DFT results

r²SCAN predicts that Mn4ZrTh (No. 36) has a largest site-resolved magnetic moment of 3.54 Bohr magnetons, a magnetization of 0.62 T, a Fermi-level spin polarization magnitude of 1 % and an energy gain of the FM state over the most stable alternative spin configuration of -108 meV per magnetic atom.

r2SCAN+U+V (U and V by linear response) gives FeS2O6F2 (No. 2) (element: Fe) a r2SCAN+U+V band gap of 6.10 eV.

r²SCAN gives VO(OH) (Pmn21) a computed band gap of 0.0 eV.

a learned potential, which relaxed it where DFT didn't gives Cu2SO5 (No. 141) a MLFF-relaxed volume of 10.73 Å³ per atom, a formation energy ΔEf predicted by a machine-learned interatomic potential (MLIP) for its own relaxed structure of -1.147 eV atom⁻¹ and a MLIP E_hull (MLIP-relaxed structure) of 53 meV/atom.